Calculated properties

We ran LDA on r2SCAN+rVV10 geometries on the Ru/o-ZrO2/Ru stack in short circuit ((111)-oriented Pca2_1 film, (0001)-oriented metal) (6 cation planes thick, hcp Ru strained to fit the film, abrupt single-domain model, polarization counted from cubic fluorite, polarized from bottom to top, with one O vacancy just under cation plane 2 from the bottom (by its place in the cubic fluorite), on a site that is threefold in the bulk, one per 46 Å², neutral cell) (remark: not checked against measurements; includes a local reversal of the film's polarization; the defect may be spread over several sites; includes a slide or shear of the stack) and found that its VFE (uncorrected, relative to O2 at 0 K) is 5.03 eV.
We ran LDA on r2SCAN+rVV10 geometries on a metal-ferroelectric-metal stack of (111)-oriented Pca2_1 Hf0.5Zr0.5O2 and Ir(111) electrodes at zero bias (6 cation planes thick, ordered alloy, fcc Ir strained to fit the film, abrupt single-domain model, polarization counted from cubic fluorite, polarized from bottom to top, with one O vacancy just above cation plane 4 from the bottom (by its place in the cubic fluorite), on a site that is fourfold in the bulk, one per 45 Å², neutral cell) (remark: not checked against measurements) and found that its VFE (uncorrected, relative to O2 at 0 K) is 6.35 eV.
When a metal-ferroelectric-metal stack of (111)-oriented Pca2_1 Hf0.5Zr0.5O2 and Rh(111) electrodes at zero bias (6 cation planes thick, ordered alloy, fcc Rh strained to fit the film, abrupt single-domain model, polarization counted from cubic fluorite, polarized from bottom to top, with one O vacancy just above cation plane 1 from the bottom (by its place in the cubic fluorite), on a site that is threefold in the bulk, one per 45 Å², neutral cell) is calculated with RPBE on r2SCAN+rVV10 geometries (remark: not checked against measurements; the vacancy moved to another sort of site, and these values are for that one), the VFE (uncorrected, relative to O2 at 0 K) is 2.60 eV.